* ordered Ti₀.₅Zr₀.₅Mo₂ (No. 216), at 10 GPa: BLYP N(E) within ~0.2 eV of E_F 0.594 states/eV per atom
* Ge₂SnSe₂Te (No. 44), under +1.5% shear between [001] and [100]: PBEsol average distance from each atom to its closest neighbor 2.753 Å, distance from tellurium to the closest atom in its first coordination shell 2.786 Å, longest Te bond length in the first coordination shell 3.281 Å
* MoRh (No. 166): PBE ρλ perpendicular to the c-axis 4.494 10⁻¹⁶ Ω m², ρλ along the c-axis 7.004 10⁻¹⁶ Ω m²
* ordered Ga₀.₅Al₀.₅N (No. 156), P3m1-ordered, unlike-pair fraction 17%: LDA formation energy -1.19 eV per atom
* ordered Sn₀.₃₇₅Ge₀.₆₂₅S₀.₅Se₀.₅, two-dimensional crystal: PBEsol average electron effective mass 0.17 m_e
* Hf4ZrCN4 (R3m): r2SCAN (remark: doubtful: it includes the strain energy of another functional's geometry) formation energy -1.85 eV per atom
* AlGaP2 (P4/mmm): SevenNet-l3i5 (machine-learned potential) formation energy -0.22 eV per atom
* WSeTe (No. 186), uniaxially strained by -1% along [112̄0]: PBE+D3(BJ) lowest zone-centre optic mode frequency (negative when imaginary) 27.59 1/cm